Simulation summary

one N atom replacing one O atom in amorphous Ga-Zn oxide (Ga:Zn atomic ratio 1:2), in place of an O atom that had two Ga neighbors at 1.86 and 1.87 Å and one Zn neighbor at 2.00 Å by HSE06 (remark: a learned potential made the glass; not checked against measurements, and a related check on crystals missed; one site in one model) → (+1/-1) thermodynamic transition level above the valence band edge 1.60 eV
β-Ga2O3 (C2/m), As on Ga's site, on the 4i site with 6 O neighbours at a mean 2.00 Å by r2SCAN with HSE06 band edges (remark: the host's gap may be too narrow) → (+2/0) thermodynamic transition level above the valence band edge 2.87 eV, (+2/0) thermodynamic transition level below the conduction band edge 1.33 eV
Mo_Te + V_Te (same atomic plane) in a free-standing 2H-MoTe2 ML by dielectric-dependent range-separated hybrid r2SCAN (remark: the defect holds the carrier little better than the perfect sheet does; such values missed their lab check) → (-1/-2) thermodynamic transition level above the valence band edge 1.90 eV, (-1/-2) thermodynamic transition level below the conduction band edge 0.00 eV, vacuum-referenced (-1/-2) charge transition level -3.50 eV
β-Si3N4 (P63/m), Pd on Si's site, net spin 3 μB at charge -1 and 2 μB at charge -2 by HISS (remark: the spin is unsure; this method missed its lab check) → (-1/-2) thermodynamic transition level above the valence band edge 2.97 eV, (-1/-2) thermodynamic transition level below the conduction band edge 3.65 eV
zinc-blende SiGe (F-43m), interstitial Ge, an ordered alloy, in its lowest form at each charge by HSE06 (remark: the same atoms are lower as another defect; not checked against measurements) → (+2/0) thermodynamic transition level above the valence band edge 0.47 eV, dε(+2/0)/dP, referenced to the VBM -7 meV/GPa, pressure coefficient of E_C − ε(+2/0) -10 meV/GPa
ZrO2 (P42/nmc), interstitial Ni by HSE06 (remark: a lower state may be missing; less sure for a partly filled d or f shell; a charge may not be stable; the host's gap may be too narrow; this method missed its lab check) → (+4/+3) thermodynamic transition level above the valence band edge 1.33 eV, (+4/+3) thermodynamic transition level below the conduction band edge 4.41 eV, (+3/+2) thermodynamic transition level above the valence band edge 1.38 eV, (+3/+2) thermodynamic transition level below the conduction band edge 4.35 eV
a-InGaZnO4 (cooled at 3 K/ps) with interstitial O, at a site where it rests at charge 0 as a peroxide ion, with O bonded to Zn at 1.97 Å, Ga at 2.11 Å, In at 2.29 Å, and O bonded to Zn at 2.08 Å, Zn at 2.14 Å by r2SCAN (remark: a learned potential made the glass; not checked against measurements, and a related check on crystals missed; one site in one model; includes a lasting rearrangement of the glass) → (0/-2) thermodynamic transition level above the valence band edge 0.63 eV
diamond cubic Si (Fd-3m), Cl on Si's site, net spin 0 μB at charge +1 and 1 μB at charge 0 by DD-r2SCAN (remark: the spin is unsure; may be a broken-symmetry spin state) → (+1/0) thermodynamic transition level above the valence band edge 0.66 eV, (+1/0) thermodynamic transition level below the conduction band edge 0.49 eV
bixbyite Y2O3, platinum interstitial by G₀W₀@r2SCAN + r2SCAN relaxation energies (remark: a lower state may be missing; spin-orbit coupling matters here, and is left out; less sure for a partly filled d or f shell; the host's gap may be too narrow; not converged with the cell's size; not checked against measurements) → (+2/0) thermodynamic transition level above the valence band edge 2.49 eV, (0/-2) thermodynamic transition level above the valence band edge 4.15 eV
tetragonal BaTiO3 (P4mm), zirconium incorporated on the barium sublattice by HSE06 (remark: the perfect host is probably unstable at 0 K; less sure for a partly filled d or f shell; the host's gap is unsure) → (+2/+1) thermodynamic transition level above the valence band edge 3.27 eV, (+2/+1) thermodynamic transition level below the conduction band edge 0.10 eV
vacant S site in free-standing monolayer 1T-SnS2 by dielectric-dependent range-separated hybrid r2SCAN (remark: a charge is only barely stable; such values missed their lab check) → (-1/-2) thermodynamic transition level above the valence band edge 3.58 eV, (-1/-2) thermodynamic transition level below the conduction band edge 0.01 eV, vacuum-referenced (-1/-2) charge transition level -4.45 eV
MgZn7Se8 (F-43m), zirconium incorporated on the magnesium sublattice, ordered alloy by DD-RSH-CAM (remark: less sure for a partly filled d or f shell) → (+2/+1) thermodynamic transition level above the valence band edge 1.73 eV, (+2/+1) thermodynamic transition level below the conduction band edge 1.47 eV, (+1/0) thermodynamic transition level above the valence band edge 2.70 eV, (+1/0) thermodynamic transition level below the conduction band edge 0.50 eV
4H-SiC (P63mc), Sc on Si's site, on the 2a site with 4 C neighbours at a mean 1.88 Å by r2SCAN with HSE06 band edges + a polaron self-interaction correction (remark: less sure for a partly filled d or f shell; the host's gap may be too narrow; this method missed its lab check) → (0/-1) thermodynamic transition level above the valence band edge 0.60 eV, (0/-1) thermodynamic transition level below the conduction band edge 2.54 eV [lab value: SiC (6H, P63mc): defect level above the valence band = 0.24 eV (for Sc, acceptor, thermal ionisation), defect level above the valence band = 0.24 eV (for Sc, acceptor)]
zinc-blende GaAs (F-43m), interstitial F by HSE06 (remark: a lower state may be missing; spin-orbit coupling matters here, and is left out; this method missed its lab check) → (+1/-1) thermodynamic transition level above the valence band edge 0.19 eV, (+1/-1) thermodynamic transition level below the conduction band edge 1.16 eV
hexagonal La2O3 (P-3m1), titanium incorporated on the lanthanum sublattice by HSE06 (remark: less sure for a partly filled d or f shell; r2SCAN misplaces the host's 4f levels; the host's gap may be too narrow; this method missed its lab check) → (+1/0) thermodynamic transition level above the valence band edge 4.07 eV, (+1/0) thermodynamic transition level below the conduction band edge 1.20 eV
an extra Ca atom in amorphous sp²-bonded BN, mean over cells' lowest sites by r2SCAN (remark: not checked against measurements; the glass is a bond-switching model; the guest binds to a flaw of the glass in some cells; a charge between them is left out, as it didn't stay on the guest) → (+2/0) thermodynamic transition level above the valence band edge 0.87 eV
wurtzite GaN (P63mc), interstitial N, in its lowest form at each charge by r2SCAN (remark: not checked against measurements) → (0/-1) thermodynamic transition level above the valence band edge 2.04 eV, dε(0/-1)/dP, referenced to the VBM 2 meV/GPa, pressure coefficient of E_C − ε(0/-1) 34 meV/GPa
B4C (Cm), tantalum interstitial by r2SCAN with HSE06 band edges (remark: a lower state may be missing; spin-orbit coupling matters here, and is left out; less sure for a partly filled d or f shell; a charge may not be stable; the host's gap may be too narrow) → (+1/0) thermodynamic transition level above the valence band edge 2.35 eV, (+1/0) thermodynamic transition level below the conduction band edge 1.45 eV, (0/-1) thermodynamic transition level above the valence band edge 2.44 eV, (0/-1) thermodynamic transition level below the conduction band edge 1.36 eV
HfZrO4 (Cmmm), boron incorporated on the hafnium sublattice by HSE06 (remark: the host's gap may be too narrow; not checked against measurements) → (+3/+2) thermodynamic transition level above the valence band edge 1.01 eV, (+3/+2) thermodynamic transition level below the conduction band edge 4.30 eV
an adatom of F on free-standing monolayer SnO by r2SCAN+rVV10 + spin-orbit coupling (remark: such values missed their lab check) → (-1/-2) thermodynamic transition level above the valence band edge 4.05 eV, (-1/-2) thermodynamic transition level below the conduction band edge -0.65 eV, vacuum-referenced (-1/-2) charge transition level -1.81 eV, (+1/-1) thermodynamic transition level above the valence band edge 1.12 eV, (+1/-1) thermodynamic transition level below the conduction band edge 2.29 eV, vacuum-referenced (+1/-1) charge transition level -4.74 eV
S_W in free-standing monolayer 2H-WS2 under 4% biaxial tensile strain by r2SCAN+rVV10 + spin-orbit coupling (remark: such values missed their lab check) → (+1/0) thermodynamic transition level above the valence band edge -0.40 eV, (+1/0) thermodynamic transition level below the conduction band edge 1.38 eV, vacuum-referenced (+1/0) charge transition level -6.07 eV, (0/-1) thermodynamic transition level above the valence band edge 1.11 eV, (0/-1) thermodynamic transition level below the conduction band edge -0.12 eV, vacuum-referenced (0/-1) charge transition level -4.57 eV
Ge, antimony-vacancy complex, total magnetic moment 1 μB for q = -2 and 0 μB for q = -3 by HISS (remark: this method missed its lab check) → (-2/-3) thermodynamic transition level above the valence band edge 0.75 eV, (-2/-3) thermodynamic transition level below the conduction band edge 0.31 eV
Mo–Se divacancy in freestanding monolayer 2H-MoSe2 by r2SCAN+rVV10 + spin-orbit coupling (remark: such values missed their lab check) → (-1/-2) thermodynamic transition level above the valence band edge 1.66 eV, (-1/-2) thermodynamic transition level below the conduction band edge -0.20 eV, vacuum-referenced (-1/-2) charge transition level -3.82 eV
In substituting for Mo in free-standing monolayer 2H-MoS2 by HSE06 (remark: such values missed their lab check) → (+1/0) thermodynamic transition level above the valence band edge 0.16 eV, (+1/0) thermodynamic transition level below the conduction band edge 2.06 eV, vacuum-referenced (+1/0) charge transition level -6.22 eV, (0/-1) thermodynamic transition level above the valence band edge 1.37 eV, (0/-1) thermodynamic transition level below the conduction band edge 0.86 eV, vacuum-referenced (0/-1) charge transition level -5.01 eV
c-BAs, silicon incorporated on the boron sublattice by r2SCAN with HSE06 band edges + a hydrogenic model with r2SCAN's band mass (remark: this method missed its lab check) → (+1/0) thermodynamic transition level above the valence band edge 1.78 eV, (+1/0) thermodynamic transition level below the conduction band edge 0.05 eV
interstitial N inside the layer in free-standing monolayer ZrNCl (β) by dielectric-dependent range-separated hybrid r2SCAN (remark: such values missed their lab check) → (+1/-1) thermodynamic transition level above the valence band edge 1.96 eV, (+1/-1) thermodynamic transition level below the conduction band edge 1.92 eV, vacuum-referenced (+1/-1) charge transition level -6.01 eV
trigonal YOF, boron interstitial by r2SCAN with HSE06 band edges (remark: a lower state may be missing; an unsure finite-size correction; the host's gap may be too narrow) → (+3/+1) thermodynamic transition level above the valence band edge 4.23 eV, (+3/+1) thermodynamic transition level below the conduction band edge 2.41 eV
quartz (SiO2) (P3_221), iridium interstitial, net spin moment: 1 μB for charge +2, 2 μB for charge +1, metastable defect configuration for charge +1 by r2SCAN (remark: this method missed its lab check) → (+2/+1) thermodynamic transition level above the valence band edge 1.70 eV, (+2/+1) thermodynamic transition level below the conduction band edge 4.91 eV
GeSi3 (P-4m2), zinc incorporated on the germanium sublattice, ordered alloy by DD-RSH-CAM (remark: may be too deep; a charge may not be stable; this method missed its lab check) → (-1/-2) thermodynamic transition level above the valence band edge 0.65 eV, (-1/-2) thermodynamic transition level below the conduction band edge 0.25 eV
single N-for-O substitution in an amorphous oxide with cation composition In:Ga:Zn = 1:3:2, in place of an O atom that had two Ga neighbors at 1.84 and 1.85 Å and one Zn neighbor at 1.99 Å by HSE06 (remark: a learned potential made the glass; not checked against measurements, and a related check on crystals missed; one site in one model) → (+1/-1) thermodynamic transition level above the valence band edge 1.78 eV
C on Se's site in free-standing monolayer InSe by dielectric-dependent range-separated hybrid r2SCAN (remark: the defect holds the carrier little better than the perfect sheet does; a lower state was found; a charge is only barely stable; such values missed their lab check) → (+2/+1) thermodynamic transition level above the valence band edge 0.30 eV, (+2/+1) thermodynamic transition level below the conduction band edge 2.87 eV, vacuum-referenced (+2/+1) charge transition level -6.64 eV
As2Se3 (C2/m), boron incorporated on the arsenic sublattice, 4i Wyckoff site, 6 Se neighbours, mean distance 2.69 Å by DD-RSH-CAM (remark: a charge may not be stable; this method missed its lab check) → (0/-2) thermodynamic transition level above the valence band edge 0.83 eV, (0/-2) thermodynamic transition level below the conduction band edge 0.10 eV